Within r²SCAN+rVV10 with PBEsol's Born charges and ε∞, TiO2:Sc (anatase, 3 Sc_Ti and 1 Sc_int in 12 formula units) (lowest arrangement found, stress-free, space group P1, the ideal anatase cell's axes a ≤ b, single domain at 0 K and fixed strain) (remark: this method missed its lab check; seems to include a switch that may be irreversible; the cell is polar, so this may be a frozen ferroelectric's response) is found to have an effective k value along b over ±1 MV/cm of 95.7, a polarization change ΔP along b under a field of 1 MV/cm applied in the stiffer sense of 4.82 μC cm⁻², an energy stored per unit volume in a 1 MV/cm field along the stiffer of the ±b directions of 2.20 J/cm³, a b-axis polarization induced by a 1 MV/cm field of the softer polarity of 11.94 μC cm⁻² and a volumetric capacitive energy density at 1 MV cm⁻¹ along b, for the field sign giving the larger induced polarization of 2.78 J/cm³. anatase TiO2 ((112) film at +0.5% biaxial strain, space group C2/c, the ideal anatase cell's axes a ≤ b, single domain at 0 K and fixed strain) was studied in DFT (LDA) (remark: the same calculation in r2SCAN+rVV10 missed its lab check), where its large-signal out-of-plane permittivity over ±1 MV/cm equals 45.9, its induced out-of-plane polarisation at a field of 1 MV/cm equals 3.97 μC cm⁻² and its dielectric energy storage density under a field of 1 MV/cm perpendicular to the film equals 1.97 J/cm³. CaZrO3 in its perovskite form ((110) film at -2% biaxial strain, space group Pnma, pseudocubic axes a ≤ b, single domain at 0 K and fixed strain) was studied in r²SCAN+rVV10 with PBEsol's Born charges and ε∞ (remark: not checked against measurements), where its large-signal out-of-plane permittivity over ±1 MV/cm equals 29.2, its induced out-of-plane polarisation at a field of 1 MV/cm equals 2.49 μC cm⁻² and its dielectric energy storage density under a field of 1 MV/cm perpendicular to the film equals 1.24 J/cm³. Within DFT (LDA), perovskite SrTiO3 with 4 Hf for Ti in 8 formula units (one quasi-random cell, stress-free, space group Cc, pseudocubic axes a ≤ b ≤ c, single domain at 0 K and fixed strain) (remark: the same calculation in r2SCAN+rVV10 missed its lab check; seems to include a switch that may be irreversible; the cell is polar, so this may be a frozen ferroelectric's response; its symmetry isn't settled; omits the quantum motion that keeps real SrTiO3 non-polar) is found to have a ΔD/(ε0 ΔE) along a between E = ±1 MV/cm of 115, a change in a-axis polarization from 0 to 1 MV/cm for the field polarity with the smaller response of 5.66 μC cm⁻², an a-axis stored energy density U at 1 MV/cm for the stiffer polarity of 2.60 J/cm³, an a-axis polarisation induced by a field of 1 MV/cm in the more polarisable sense of 14.51 μC cm⁻² and a volumetric energy density on charging to 1 MV cm⁻¹ in the dielectrically softer sense along a of 3.45 J/cm³. Within DFT (LDA), perovskite KNbO3 ((001) film at +2% biaxial strain, space group Amm2, pseudocubic axes a ≤ b, single domain at 0 K and fixed strain) (remark: the same calculation in r2SCAN+rVV10 missed its lab check; the cell is polar, so this may be a frozen ferroelectric's response) is found to have a large-signal out-of-plane permittivity over ±1 MV/cm of 74.7, an induced out-of-plane polarisation at a field of 1 MV/cm of 6.53 μC cm⁻² and a dielectric energy storage density under a field of 1 MV/cm perpendicular to the film of 3.17 J/cm³. perovskite CaTiO3 ((001) film at -1% biaxial strain, space group Pm, pseudocubic axes a ≤ b, single domain at 0 K and fixed strain) was studied in DFT (PBEsol) (remark: the same calculation in r2SCAN+rVV10 missed its lab check; functionals disagree on whether it's polar; seems to include a switch that may be irreversible; the cell is polar, so this may be a frozen ferroelectric's response; r2SCAN+rVV10 overestimates undoped CaTiO3's permittivity), where its large-signal out-of-plane permittivity over ±1 MV/cm equals 258, its through-thickness polarization induced by a 1 MV/cm field (polarity with the weaker response) equals 7.55 μC cm⁻² and its energy stored per unit volume at a through-thickness field of 1 MV/cm of the stiffer polarity equals 3.32 J/cm³. Within DFT (PBEsol), Ruddlesden-Popper Ca2TiO4 ((001) film at +2% biaxial strain, space group P42/ncm, the ideal Ruddlesden-Popper cell's axes a ≤ b, single domain at 0 K and fixed strain) (remark: the same calculation in r2SCAN+rVV10 missed its lab check) is found to have a large-signal out-of-plane permittivity over ±1 MV/cm of 18.4, an induced out-of-plane polarisation at a field of 1 MV/cm of 1.54 μC cm⁻² and a dielectric energy storage density under a field of 1 MV/cm perpendicular to the film of 0.77 J/cm³. rutile TiO2 with 6 Ge for Ti in 8 formula units (one quasi-random cell, stress-free, space group Imm2, the ideal rutile cell's axes a ≤ b, single domain at 0 K and fixed strain) was studied in DFT (LDA) (remark: the same calculation in r2SCAN+rVV10 missed its lab check; undoped rutile TiO2 comes out much too soft), where its effective k value along b over ±1 MV/cm equals 54.8, its change in polarization along b on applying 1 MV/cm equals 4.76 μC cm⁻² and its energy storage density at 1 MV/cm along b equals 2.09 J/cm³. Within DFT (LDA), anatase-phase TiO2 with 2 Y substituted for Ti and 2 H inserted interstitially in a cell of 8 formula units (lowest arrangement found, stress-free, space group P1, the ideal anatase cell's axes a ≤ b, single domain at 0 K and fixed strain) (remark: the same calculation in r2SCAN+rVV10 missed its lab check; the anatase cell is partly reconstructed) is found to have a ΔD/(ε0 ΔE) along a between E = ±1 MV/cm of 42.0, a change in a-axis polarization from 0 to 1 MV/cm for the field polarity with the smaller response of 3.62 μC cm⁻², an a-axis stored energy density U at 1 MV/cm for the stiffer polarity of 1.80 J/cm³, an a-axis polarisation induced by a field of 1 MV/cm in the more polarisable sense of 3.63 μC cm⁻² and a volumetric energy density on charging to 1 MV cm⁻¹ in the dielectrically softer sense along a of 1.81 J/cm³. rutile TiO2 with 2 Al for Ti and 1 O vacancy in 8 formula units (lowest arrangement found, (110) film strained 50% of the way to the lattice of MoO2, space group Cm, the ideal rutile cell's axes a ≤ b, single domain at 0 K and fixed strain) was studied in r²SCAN+rVV10 with PBEsol's Born charges and ε∞ (remark: this method missed its lab check; the cell is polar, so this may be a frozen ferroelectric's response; undoped rutile TiO2 comes out much too soft), where its large-signal out-of-plane permittivity over ±1 MV/cm equals 42.2, its through-thickness polarization induced by a 1 MV/cm field (polarity with the weaker response) equals 2.96 μC cm⁻² and its energy stored per unit volume at a through-thickness field of 1 MV/cm of the stiffer polarity equals 1.42 J/cm³. rutile TiO2 codoped with 1 Mg_Ti and 2 Sb_Ti per 8 f.u. (lowest arrangement found, stress-free, space group Imm2, the ideal rutile cell's axes a ≤ b, single domain at 0 K and fixed strain) was studied in DFT (LDA) (remark: the same calculation in r2SCAN+rVV10 missed its lab check; the cell is polar, so this may be a frozen ferroelectric's response; undoped rutile TiO2 comes out much too soft), where its effective k value along b over ±1 MV/cm equals 83.0, its change in polarization along b on applying 1 MV/cm equals 7.26 μC cm⁻² and its energy storage density at 1 MV/cm along b equals 3.31 J/cm³. rutile-phase TiO2 containing 2 Sc in place of Ti and 2 Cl in place of O per 8 formula units (lowest arrangement found, stress-free, space group Imma, the ideal rutile cell's axes a ≤ b, single domain at 0 K and fixed strain) was studied in DFT (LDA) (remark: the same calculation in r2SCAN+rVV10 missed its lab check; undoped rutile TiO2 comes out much too soft), where its effective k value along b over ±1 MV/cm equals 88.3, its change in polarization along b on applying 1 MV/cm equals 7.73 μC cm⁻² and its energy storage density at 1 MV/cm along b equals 3.73 J/cm³. CaTiO3 in its perovskite form ((001) film clamped to the lattice of SrVO3, space group P21/m, pseudocubic axes a ≤ b, single domain at 0 K and fixed strain) was studied in DFT (PBEsol) (remark: the same calculation in r2SCAN+rVV10 missed its lab check; its symmetry isn't settled; r2SCAN+rVV10 overestimates undoped CaTiO3's permittivity), where its large-signal out-of-plane permittivity over ±1 MV/cm equals 198, its induced out-of-plane polarisation at a field of 1 MV/cm equals 17.41 μC cm⁻² and its dielectric energy storage density under a field of 1 MV/cm perpendicular to the film equals 5.49 J/cm³. Within DFT (PBEsol), Sr2TiO4 (Ruddlesden-Popper) ((001) film clamped to the lattice of SrMoO3, space group Fmm2, the ideal Ruddlesden-Popper cell's axes a ≤ b, single domain at 0 K and fixed strain) (remark: the same calculation in r2SCAN+rVV10 missed its lab check; functionals disagree on how polar it is; the cell is polar, so this may be a frozen ferroelectric's response; its symmetry isn't settled) is found to have a large-signal out-of-plane permittivity over ±1 MV/cm of 17.9, an induced out-of-plane polarisation at a field of 1 MV/cm of 1.49 μC cm⁻² and a dielectric energy storage density under a field of 1 MV/cm perpendicular to the film of 0.75 J/cm³. LaScO3 in its perovskite form ((111) film at +2% biaxial strain, space group P21/c, pseudocubic axes a ≤ b ≤ c, single domain at 0 K and fixed strain) was studied in DFT (LDA) (remark: not checked against measurements), where its large-signal out-of-plane permittivity over ±1 MV/cm equals 31.2, its induced out-of-plane polarisation at a field of 1 MV/cm equals 2.67 μC cm⁻² and its dielectric energy storage density under a field of 1 MV/cm perpendicular to the film equals 1.33 J/cm³. Zr-doped SrTiO3 perovskite (1 Zr replacing Ti per 4 f.u.) ((001) film clamped to the lattice of LaNiO3, space group P4, pseudocubic axes a ≤ b, single domain at 0 K and fixed strain) was studied in r²SCAN+rVV10 with PBEsol's Born charges and ε∞ (remark: this method missed its lab check; for one orientation of the dopants; the cell is polar, so this may be a frozen ferroelectric's response; omits the quantum motion that keeps real SrTiO3 non-polar), where its large-signal out-of-plane permittivity over ±1 MV/cm equals 41.6, its through-thickness polarization induced by a 1 MV/cm field (polarity with the weaker response) equals 3.40 μC cm⁻² and its energy stored per unit volume at a through-thickness field of 1 MV/cm of the stiffer polarity equals 1.65 J/cm³. rock-salt-structured MgO with Mg-site Be substitution (2 in 16 f.u.) (one quasi-random cell, (111) film at 0% biaxial strain, space group Cm, pseudocubic axes a ≤ b ≤ c, single domain at 0 K and fixed strain) was studied in DFT (PBEsol) (remark: not checked against measurements; r2SCAN+rVV10 misses the rise in permittivity seen in real (Be,Mg)O films), where its large-signal out-of-plane permittivity over ±1 MV/cm equals 10.1, its induced out-of-plane polarisation at a field of 1 MV/cm equals 0.81 μC cm⁻² and its dielectric energy storage density under a field of 1 MV/cm perpendicular to the film equals 0.40 J/cm³. anatase-type TiO2 doped with 1 Ti-site B and 1 O-site F per 8 formula units (lowest arrangement found, stress-free, space group P1, the ideal anatase cell's axes a ≤ b, single domain at 0 K and fixed strain) was studied in r²SCAN+rVV10 with PBEsol's Born charges and ε∞ (remark: this method missed its lab check; the cell is polar, so this may be a frozen ferroelectric's response), where its ΔD/(ε0 ΔE) along a between E = ±1 MV/cm equals 46.9, its change in a-axis polarization from 0 to 1 MV/cm for the field polarity with the smaller response equals 3.97 μC cm⁻², its a-axis stored energy density U at 1 MV/cm for the stiffer polarity equals 1.95 J/cm³, its a-axis polarisation induced by a field of 1 MV/cm in the more polarisable sense equals 4.17 μC cm⁻² and its volumetric energy density on charging to 1 MV cm⁻¹ in the dielectrically softer sense along a equals 2.09 J/cm³. Within DFT (PBEsol), Zr-doped SrTiO3 perovskite (1 Zr replacing Ti per 4 f.u.) ((001) film at 0% biaxial strain, space group P1, pseudocubic axes a ≤ b, single domain at 0 K and fixed strain) (remark: the same calculation in r2SCAN+rVV10 missed its lab check; for one orientation of the dopants; the cell is polar, so this may be a frozen ferroelectric's response; omits the quantum motion that keeps real SrTiO3 non-polar) is found to have a large-signal out-of-plane permittivity over ±1 MV/cm of 52.1, a through-thickness polarization induced by a 1 MV/cm field (polarity with the weaker response) of 4.15 μC cm⁻² and an energy stored per unit volume at a through-thickness field of 1 MV/cm of the stiffer polarity of 2.03 J/cm³. Within r²SCAN+rVV10 with PBEsol's Born charges and ε∞, rs-MgO (stress-free, space group Fm-3m, pseudocubic axes a ≤ b ≤ c, single domain at 0 K and fixed strain) (remark: not checked against measurements; r2SCAN+rVV10 misses the rise in permittivity seen in real (Be,Mg)O films) is found to have a large-signal permittivity along c over ±1 MV/cm of 9.47, a ΔPc at 1 MV/cm of 0.75 μC cm⁻² and a charged energy density for a c-axis field of 1 MV/cm of 0.38 J/cm³. TiO2 in the rutile structure with Al on 2 of the Ti sites and 1 O site left vacant in 8 formula units (lowest arrangement found, (101) film strained 50% of the way to the lattice of IrO2, space group P1, the ideal rutile cell's axes, single domain at 0 K and fixed strain) was studied in DFT (PBEsol) (remark: the same calculation in r2SCAN+rVV10 missed its lab check; undoped rutile TiO2 comes out much too soft), where its large-signal out-of-plane permittivity over ±1 MV/cm equals 66.5, its through-thickness polarization induced by a 1 MV/cm field (polarity with the weaker response) equals 5.57 μC cm⁻² and its energy stored per unit volume at a through-thickness field of 1 MV/cm of the stiffer polarity equals 2.71 J/cm³. Within r²SCAN+rVV10 with PBEsol's Born charges and ε∞, TiO2 in the rutile structure with Bi on 2 of the Ti sites and 1 O site left vacant in 16 formula units (lowest arrangement found, stress-free, space group Cm, the ideal rutile cell's axes a ≤ b, single domain at 0 K and fixed strain) (remark: this method missed its lab check; the rutile cell can't hold a distortion that may lower it; seems to include a switch that may be irreversible; the cell is polar, so this may be a frozen ferroelectric's response; undoped rutile TiO2 comes out much too soft) is found to have a large-signal permittivity along c over ±1 MV/cm of 314, a field-induced polarisation along c at 1 MV/cm, stiffer sense of 14.04 μC cm⁻², a dielectric energy density at 1 MV/cm along the stiffer of the ±c directions of 5.96 J/cm³, an electric polarisation induced by a 1 MV/cm field in the more polarisable sense of the c axis of 41.33 μC cm⁻² and a U_stored (E = 1 MV/cm, E ∥ c, softer polarity) of 11.40 J/cm³. Within DFT (LDA), perovskite SrHfO3 with 1 Y for Hf and 1 Ta for Hf in 8 formula units (lowest arrangement found, stress-free, space group P-1, pseudocubic axes a ≤ b ≤ c, single domain at 0 K and fixed strain) (remark: not checked against measurements) is found to have a ΔD/(ε0 ΔE) along a between E = ±1 MV/cm of 36.8, a field-induced polarization along a at 1 MV/cm of 3.17 μC cm⁻² and a Wst (1 MV/cm, E ∥ a) of 1.57 J/cm³. Within r²SCAN+rVV10 with PBEsol's Born charges and ε∞, rutile TiO2 with 1 Zn for Ti and 1 O vacancy in 16 formula units (lowest arrangement found, stress-free, space group Cm, the ideal rutile cell's axes a ≤ b, single domain at 0 K and fixed strain) (remark: this method missed its lab check; the cell is polar, so this may be a frozen ferroelectric's response; undoped rutile TiO2 comes out much too soft) is found to have a large-signal permittivity along c over ±1 MV/cm of 223, a field-induced polarisation along c at 1 MV/cm, stiffer sense of 14.61 μC cm⁻², a dielectric energy density at 1 MV/cm along the stiffer of the ±c directions of 6.19 J/cm³, an electric polarisation induced by a 1 MV/cm field in the more polarisable sense of the c axis of 24.75 μC cm⁻² and a U_stored (E = 1 MV/cm, E ∥ c, softer polarity) of 8.85 J/cm³. Within r²SCAN+rVV10 with PBEsol's Born charges and ε∞, a rutile TiO2 supercell (8 formula units) with 1 Sn substituting for Ti ((101) film clamped to the lattice of RuO2, space group P-1, the ideal rutile cell's axes, single domain at 0 K and fixed strain) (remark: this method missed its lab check; functionals disagree on whether it's polar; for one orientation of the dopants; undoped rutile TiO2 comes out much too soft) is found to have a large-signal out-of-plane permittivity over ±1 MV/cm of 199, an induced out-of-plane polarisation at a field of 1 MV/cm of 17.52 μC cm⁻² and a dielectric energy storage density under a field of 1 MV/cm perpendicular to the film of 6.71 J/cm³. Ca3Hf2O7 (Ruddlesden-Popper) (stress-free, space group Cmc21, the ideal Ruddlesden-Popper cell's axes a ≤ b, single domain at 0 K and fixed strain) was studied in r²SCAN+rVV10 with PBEsol's Born charges and ε∞ (remark: not checked against measurements), where its effective k value along b over ±1 MV/cm equals 20.9, its polarization change ΔP along b under a field of 1 MV/cm applied in the stiffer sense equals 1.76 μC cm⁻², its energy stored per unit volume in a 1 MV/cm field along the stiffer of the ±b directions equals 0.88 J/cm³, its b-axis polarization induced by a 1 MV/cm field of the softer polarity equals 1.77 μC cm⁻² and its volumetric capacitive energy density at 1 MV cm⁻¹ along b, for the field sign giving the larger induced polarization equals 0.88 J/cm³. Sr3Ti2O7 (Ruddlesden-Popper) ((001) film at -0.5% biaxial strain, space group I4/mmm, the ideal Ruddlesden-Popper cell's axes a ≤ b, single domain at 0 K and fixed strain) was studied in r²SCAN+rVV10 with PBEsol's Born charges and ε∞ (remark: this method missed its lab check), where its large-signal out-of-plane permittivity over ±1 MV/cm equals 29.2, its induced out-of-plane polarisation at a field of 1 MV/cm equals 2.50 μC cm⁻² and its dielectric energy storage density under a field of 1 MV/cm perpendicular to the film equals 1.25 J/cm³. anatase TiO2 ((001) film clamped to the lattice of SrVO3, space group I41/amd, the ideal anatase cell's axes a ≤ b, single domain at 0 K and fixed strain) was studied in DFT (LDA) (remark: the same calculation in r2SCAN+rVV10 missed its lab check), where its large-signal out-of-plane permittivity over ±1 MV/cm equals 27.1, its induced out-of-plane polarisation at a field of 1 MV/cm equals 2.31 μC cm⁻² and its dielectric energy storage density under a field of 1 MV/cm perpendicular to the film equals 1.15 J/cm³. Ba-doped SrTiO3 perovskite (3 Ba replacing Sr per 4 f.u.) (lowest arrangement found, (001) film at -2% biaxial strain, space group P4mm, pseudocubic axes a ≤ b, single domain at 0 K and fixed strain) was studied in r²SCAN+rVV10 with PBEsol's Born charges and ε∞ (remark: this method missed its lab check; for one orientation of the dopants; the cell is polar, so this may be a frozen ferroelectric's response; omits the quantum motion that keeps real SrTiO3 non-polar), where its large-signal out-of-plane permittivity over ±1 MV/cm equals 24.9, its through-thickness polarization induced by a 1 MV/cm field (polarity with the weaker response) equals 2.06 μC cm⁻² and its energy stored per unit volume at a through-thickness field of 1 MV/cm of the stiffer polarity equals 0.99 J/cm³. Within DFT (PBEsol), anatase-phase TiO2 with 2 Ga substituted for Ti and 2 Li inserted interstitially in a cell of 8 formula units (lowest arrangement found, stress-free, space group P-1, the ideal anatase cell's axes a ≤ b, single domain at 0 K and fixed strain) (remark: the same calculation in r2SCAN+rVV10 missed its lab check) is found to have a ΔD/(ε0 ΔE) along a between E = ±1 MV/cm of 87.4, a field-induced polarization along a at 1 MV/cm of 7.65 μC cm⁻² and a Wst (1 MV/cm, E ∥ a) of 3.55 J/cm³. rutile TiO2 with 1 Zn for Ti and 1 W for Ti in 8 formula units (lowest arrangement found, stress-free, space group P1, the ideal rutile cell's axes a ≤ b, single domain at 0 K and fixed strain) was studied in DFT (PBEsol) (remark: the same calculation in r2SCAN+rVV10 missed its lab check; functionals give different space groups; the cell is polar, so this may be a frozen ferroelectric's response; undoped rutile TiO2 comes out much too soft), where its effective k value along b over ±1 MV/cm equals 129, its polarization change ΔP along b under a field of 1 MV/cm applied in the stiffer sense equals 10.20 μC cm⁻², its energy stored per unit volume in a 1 MV/cm field along the stiffer of the ±b directions equals 4.51 J/cm³, its b-axis polarization induced by a 1 MV/cm field of the softer polarity equals 12.48 μC cm⁻² and its volumetric capacitive energy density at 1 MV cm⁻¹ along b, for the field sign giving the larger induced polarization equals 4.43 J/cm³. Within DFT (LDA), Sr5Ti4O13 (Ruddlesden-Popper) ((001) film at -1% biaxial strain, space group Ccce, the ideal Ruddlesden-Popper cell's axes a ≤ b, single domain at 0 K and fixed strain) (remark: the same calculation in r2SCAN+rVV10 missed its lab check) is found to have a large-signal out-of-plane permittivity over ±1 MV/cm of 51.5, an induced out-of-plane polarisation at a field of 1 MV/cm of 4.47 μC cm⁻² and a dielectric energy storage density under a field of 1 MV/cm perpendicular to the film of 2.23 J/cm³.